## substrate-free HfO2 film 6 cation layers thick, cut parallel to the (010) plane of the monoclinic P21/c crystal, pristine surfaces, ε_biaxial = +1.5%
r2SCAN+rVV10 results
remark: not checked against measurements
in-plane σ_bulk parallel to the 5.16 Å cell edge at the same strain (σ > 0 in tension): 4.34 GPa
tension-positive in-plane stress of the strain-matched bulk at right angles to the 5.16 Å cell edge: 3.24 GPa
bulk shear stress magnitude τ at the same strain (in-plane, along the 5.16 Å cell edge): 0.97 GPa
surface stress component parallel to the 5.16 Å lattice vector (positive = tensile): 2.24 N/m
surface stress in the in-plane direction orthogonal to the 5.16 Å edge of the surface cell (positive values tensile): 7.77 N/m
absolute value of the shear surface stress τxy with x parallel to the 5.16 Å lattice vector: 0.26 N/m